Simulation summary

With DFT (PBEsol), we obtain for a 2D slab of As2 Se3 a CBM depth below vacuum of 3.82 eV. Calculations on a (010)-oriented surface of Pb2 Se2 Sn1 Te1 in Imm2 (d_slab = 6.2 Å) with AM05 yield a CBM depth below vacuum of 3.22 eV. With HSE06@PBE, we obtain for the (100) surface of MgTaNbO6 in P-421m (7.1 Å film) a CBM depth below vacuum of 4.34 eV. Calculations on a (110)-oriented surface of cubic KBH₄ in F-43m (d_slab = 9.5 Å) with DFT (r2SCAN) yield a CBM depth below vacuum of 0.71 eV. Calculations on a 2D slab of Bi1 Sb5 Se6 Te3 with DFT (PBE) yield a CBM depth below vacuum of 4.77 eV. Calculations on a (110)-oriented surface of Ge1 Hf1 Te4 in Cmc2₁ (d_slab = 11.5 Å) with DFT (PBE) yield a CBM depth below vacuum of 4.24 eV. With PBE+D2, we obtain for the (110) surface of zinc-blende SiGe in F-43m (5.9 Å film, hydrogen-capped) a CBM depth below vacuum of 3.17 eV. Calculations on the (11-20) surface of CuYOS in R3m (5.7 Å film) with DFT (PBEsol) yield a CBM depth below vacuum of 2.43 eV. With HSE06@PBE, we obtain for the (11-20) surface of CdZnSe2 in P3m1 (6.2 Å film) a CBM depth below vacuum of 3.63 eV. Calculations on a (100)-oriented surface of Mg1 Te3 in P-42₁m (d_slab = 15.5 Å) with DFT (PBEsol) (remark: doubtful: the cells may differ in a second way, such as a distortion that only some of them made, so their differences needn't come from the stated change) yield a CBM depth below vacuum of 4.68 eV. Calculations on a (010)-oriented surface of Pd1 Pt1 Se4 in P2₁/c (d_slab = 8.9 Å) with DFT (PBE) yield a CBM depth below vacuum of 4.43 eV. Calculations on a 2D slab of Br1 Mo1 Te4 in P-1 (layer count 2) with DFT (LDA) yield a CBM depth below vacuum of 4.28 eV. With DFT (r2SCAN), we obtain for a (100)-oriented surface of In1 N3 Sc1 Y1 in Imm2 (d_slab = 10.0 Å) a CBM depth below vacuum of 3.61 eV. With RPBE, we obtain for a (001)-oriented surface of B1 PbSe (d_slab = 15.2 Å) a CBM depth below vacuum of 3.53 eV. Experimentally, PbSe (Fm-3m) has an electron affinity of 4.2 eV. Calculations on the (110) surface of GeSe2 in I-42d (8.5 Å film) with DFT (LDA) yield a CBM depth below vacuum of 4.78 eV. Calculations on a (010)-oriented surface of ordered Cd₀.₂Hg₀.₄Zn₀.₄Te in Cm (d_slab = 4.4 Å) with DFT (LDA) yield a CBM depth below vacuum of 3.61 eV. Calculations on a (11-20)-oriented surface of Al1 O3 Sc1 in R3c (d_slab = 7.7 Å) with r²SCAN+D3(BJ) yield a CBM depth below vacuum of 2.51 eV. With DFT (PBE), we obtain for a (10-10)-oriented surface of ordered Mg₀.₅Zn₀.₅O in R-3m (d_slab = 3.5 Å) a CBM depth below vacuum of 4.10 eV. With PBE+D3, we obtain for a 2D slab of Ga1 S1 in R-3m (1L) a CBM depth below vacuum of 3.36 eV. With DFT (PBEsol), we obtain for a (100)-oriented surface of Na1 O3 Ta1 in Cmcm (d_slab = 3.6 Å) a CBM depth below vacuum of 3.52 eV. Calculations on a (010)-oriented surface of Ge1 O4 Ti1 in Cmmm (d_slab = 6.5 Å) with HSEsol yield a CBM depth below vacuum of 5.76 eV. Calculations on a 2D slab of ordered In₀.₅Ga₀.₅Se₀.₇₅Te₀.₂₅ in Pm (layer count 2) with DFT (LDA) (remark: doubtful) yield a CBM depth below vacuum of 4.59 eV. Calculations on a 2D slab of Al1 Br1 Ga1 P1 with rev-vdW-DF2 yield a CBM depth below vacuum of 5.11 eV. With DFT (r2SCAN), we obtain for a (100)-oriented surface of ordered Ga₀.₂Al₀.₈Sb in Imm2 (d_slab = 6.5 Å) a CBM depth below vacuum of 4.92 eV.